A 2D sheet of Br2S2Zr [P-1, No. 2] (2 layers) was studied in rev-vdW-DF2, where its hole mass (harmonic mean over directions) equals 2.866 m_e.
AlAsCaO [P63mc, No. 186] was studied in r²SCAN+D3(BJ), where its hole mass (harmonic mean over directions) equals 0.350 m_e.
Within rev-vdW-DF2, ordered In0.5Ga1.5Te5 [Cm, No. 8] (remark: doubtful) is found to have a hole mass (harmonic mean over directions) of 0.403 m_e.
N3Sc2Y [Pmmn, No. 59] was studied in r²SCAN+SOC, where its hole mass (harmonic mean over directions) equals 0.367 m_e.